| Formula | Space group | System | Functional | Remark | Result | experimental value |
|---|---|---|---|---|---|---|
| Fe2Sb3 | R-3c | - | rVV10 | doubtful: the run may have ended in a false, metastable or unconverged electronic or spin state | magnetocrystalline anisotropy energy E_MCA (positive favors an easy axis) 0.111 meV atom⁻¹; E_MCA/V (easy axis positive) 0.880 MJ/m³ | - |
| Ni4PdCo2Pt | P-4m2 | - | DFT (PBEsol) | doubtful | magnetocrystalline anisotropy energy E_MCA (positive favors an easy axis) 0.039 meV atom⁻¹; E_MCA/V (easy axis positive) 0.538 MJ/m³ | - |
| FePd | R-3m | - | DFT (PBEsol) | doubtful | magnetocrystalline anisotropy energy E_MCA (positive favors an easy axis) 0.051 meV atom⁻¹; E_MCA/V (easy axis positive) 0.623 MJ/m³ | FePd (L1_0, P4/mmm): magnetic anisotropy constant 1.8 MJ/m³ (K1) |
| Fe2NbTiTa4 | P4/mmm | - | DFT (LDA) | doubtful | magnetocrystalline anisotropy energy E_MCA (positive favors an easy axis) -0.018 meV atom⁻¹; E_MCA/V (easy axis positive) -0.183 MJ/m³ | - |
| Ni3CoSe4 | P-43m | -1.5% biaxial strain in the (110) plane | DFT (PBEsol) | doubtful: differences from other cells or methods may come from unequal k-meshes, smearings or other settings | magnetocrystalline anisotropy energy E_MCA (positive favors an easy axis) 0.001 meV atom⁻¹; E_MCA/V (easy axis positive) 0.005 MJ/m³ | - |
| FeScC2 | Amm2 | - | DFT (LDA) | doubtful: differences from other cells or methods may come from unequal k-meshes, smearings or other settings | magnetocrystalline anisotropy energy E_MCA (positive favors an easy axis) -0.004 meV atom⁻¹; E_MCA/V (easy axis positive) -0.071 MJ/m³ | - |
| CdI2-type VTe2 | - | +0.5% uniaxial strain along [0001] | rev-vdW-DF2 | doubtful | magnetocrystalline anisotropy energy E_MCA (positive favors an easy axis) -0.204 meV atom⁻¹; E_MCA/V (easy axis positive) -1.320 MJ/m³ | - |
| BiFeCu | P4/nmm | +1.6% uniaxial strain along [001] | DFT (LDA) | doubtful | magnetocrystalline anisotropy energy E_MCA (positive favors an easy axis) -0.321 meV atom⁻¹; E_MCA/V (easy axis positive) -3.165 MJ/m³ | - |
| FeHf2N | P6_3/mmc | - | DFT (PBEsol) | doubtful | magnetocrystalline anisotropy energy E_MCA (positive favors an easy axis) 0.049 meV atom⁻¹; E_MCA/V (easy axis positive) 0.574 MJ/m³ | - |
| Co2LuAs2 | I4/mmm | - | DFT (PBEsol) | doubtful | magnetocrystalline anisotropy energy E_MCA (positive favors an easy axis) 0.109 meV atom⁻¹ | - |
| Mn3Si | P6_3/mmc | on the lattice of Mn3Ge | DFT (LDA) | doubtful | magnetocrystalline anisotropy energy E_MCA (positive favors an easy axis) -0.085 meV atom⁻¹; E_MCA/V (easy axis positive) -1.234 MJ/m³; mL (most magnetic element) 0.010 μB | - |
| SnFe3Te2 | P6_3/mmc | - | rVV10 | doubtful | magnetocrystalline anisotropy energy E_MCA (positive favors an easy axis) 0.372 meV atom⁻¹ | - |